{"formula": "attack of HF(aq) that breaks the Si–N bond of Si(NH2)2F-NHSiH3 (a cluster representing silicon nitride)", "case": "1 further explicit water, etchant at 1 mol/L, associative path", "xc": "r2SCAN-D4/SMD//B3LYP-D4", "remark": "this method missed its lab check", "free energy of the product complex with respect to the isolated reactants at 25 °C [kJ/mol]": -89.1}